DFT results

3-atom Al cluster on the bare m-HfO$_2$(-111) surface, lowest flat-lying form; r²SCAN+rVV10; closest Al···Al contact within the cluster: 2.74 angstrom; closest contact with a surface O atom: 1.84 angstrom; q$_B$(cluster): 1.54 e; cluster net spin magnetic moment from Hirshfeld analysis: 0.7 μB; cluster–support adhesion energy, E$_{adh}$ (gas-phase cluster fixed in the adsorbed geometry as reference, positive for binding): 4.79 eV
isolated neutral B–W diatomic system, lowest electronic state found, classical scattering by the repulsive part of the potential, W striking B at rest, by laboratory energy; scalar-relativistic r²SCAN (remark: not checked against measurements); nuclear stopping cross section per target atom at a projectile energy of 1801 eV: 472 eV Å²; nuclear stopping cross section per target atom at a projectile energy of 5402 eV: 832 eV Å²; nuclear stopping cross section per target atom at a projectile energy of 18006 eV: 1340 eV Å²; nuclear stopping cross section per target atom at a projectile energy of 54019 eV: 1840 eV Å²
gaseous La(NH2), name: amidolanthanum; ωB97M-V//ωB97X-D3(BJ); La 5d character of the excess-electron orbital in the relaxed anion: 93 %; residual weight of the relaxed anion's extra-electron orbital after projecting out the occupied free-atom shells: 6 %; root-mean-square (RMS) radius of the orbital occupied by the extra electron in the geometry-optimized anion: 2.0 angstrom
a-In–Ga–Zn–O with cation ratio In:Ga:Zn = 2:1:2, O atom (neighbours Zn at 1.93 Å (which has 4 O), In at 2.09 Å (5 O), In at 2.14 Å (6 O); 2.01 Å from the defect) at an O vacancy (charge +2; the missing O was bonded to 2 In and 2 Zn; nearest metals Zn at 1.8 Å, In at 2.3 Å, Zn at 2.9 Å, In at 2.9 Å and Zn at 3.2 Å); HSE06 on r²SCAN geometries (remark: such values missed their lab check; a learned potential made the glass); nuclear quadrupole coupling constant C_Q of ¹⁷O: 6.45 MHz; η$_Q$: 0.29
gas-phase dissociative ionization e⁻ + Ge2 → Ge⁺ + Ge + 2 e⁻, parent molecule: digermanium; PBE0-D3(BJ)//ωB97X-D3(BJ) (remark: not checked against measurements; an atom's spin-orbit lowering may be too small); thermochemical threshold at 0 K: 10.66 eV
amorphous Ga-Zn oxide (Ga:Zn = 1:1), defect-free, quenched sample 1; LAK ΔSCF on r²SCAN geometries (remark: such values missed their lab check; a learned potential made the glass); change in the average O 1s − Ga 2p binding energy difference relative to crystalline β-Ga$_2$O$_3$: -0.10 eV; Δ[E$_B$(O 1s) − E$_B$(Zn 2p)] (mean binding energies, relative to crystalline ZnO): -0.18 eV
amorphous SiO$_2$ with 4.1 OH/nm², band of the wag of CH2 bonded to C and N (mixed with the umbrella of CH3 bonded to C; 2 modes per cell) at the reacting site before the step O-H* + O-Hf(NEtMe)3* → (O)2Hf(NEtMe)2* + HNEtMe (earlier: Hf(NEtMe)4 binds at O-H and loses NEtMe as HNEtMe), 1.5 nm² cell; PBEsol (remark: such values missed their lab check in r2SCAN+rVV10; one small patch, and a learned potential made the glass); intensity-weighted ⟨ν̃_harm⟩: 1314 1/cm
isolated neutral Cr–Co diatomic system, lowest electronic state found, spin-unrestricted; scalar-relativistic MP2 (remark: unlike r2SCAN's); 2M_S at R = 1.2 Å: 1; 2M_S at R = 1.3 Å: 1; 2M_S at R = 1.4 Å: 1
Gd-doped zinc-blende AlN (33.3% of cations replaced), stress-free, one quasi-random Al32Gd16N48 cell; HSE06 on r²SCAN+rVV10 geometries (remark: not checked against measurements); energy relative to the wurtzite phase: 88.5 meV per formula unit
the second transition state in the aqueous oxidation of the Si-H bond of SiH2(SiH3)-H (a cluster model of silicon) by HO2⁻, 3 further explicit waters, etchant at 1 mol/L, multistep oxidation; at this point: H-O forms, Si-H breaks, O-O breaks and H transfer; ωB97M-V/SMD//B3LYP-D4; Wiberg index of the scissile Si–H bond to the leaving group: 0.51; IAO atomic charge at the Si centre: 0.65 e; charge of the departing H atom in the intrinsic atomic orbital basis: -0.18 e
Si(111), with one H on each top Si atom, etch step (*Si)SiBr3 → *SiBr + SiBr2(g) (SiBr2 leaving), 1.15 nm² cell; transition-state theory on rev-vdW-DF2//r²SCAN+rVV10 (remark: r2SCAN+rVV10 missed its lab check on barriers); log10 of the first-order rate constant k (s⁻¹) for crossing the barrier at 25 °C: -11.7; log10 of the first-order rate constant k (s⁻¹) for crossing the barrier at 250 °C: -1.1; log10 of the first-order rate constant k (s⁻¹) for crossing the barrier at 600 °C: 4.6
protolysis reaction TiBr$_4$(g) + HN(CH$_3$)$_2$(g) → Ti(N(CH$_3$)$_2$)Br$_3$(g) + HBr(g); ωB97X-D3(BJ); interatomic distance R(Ti-N) of the newly created bond in the first product: 1.81 angstrom; Mayer bond index for the Ti-N bond formed in the first product: 1.26; q_Ti (Hirshfeld, product 1): 0.36 e; length of the newly formed H–Br bond in the second product: 1.42 angstrom; Mayer's bond order for the new hydrogen-bromine bond in the second-listed product: 0.99